Calculated properties

compound; space group; case; theory; remark; result
orthorhombic Pt6Ni5Zn(001) surface; Immm, no. 71; 17.2 Å thick layer; DFT-r2SCAN; doubtful; work function 5.19 eV
monoclinic SnSiGeSe6; C2, no. 5; -; DFT-PBEsol; doubtful; hole mass (harmonic mean over directions) 0.734 m_e
trigonal La6RhSb2; P31m, no. 157; point defect V_{Sb}^{0}, 27-atom supercell; DFT-PBEsol; -; density of states within about 0.4 eV of the Fermi level 1.203 states/eV per atom
trirutile ZnTa2O6; -; point defect Re_{Ta}, 1 out of 8; r²SCAN+rVV10; -; "net spin moment of the cell 2 μB; largest spin moment on one atom 1.074 μB"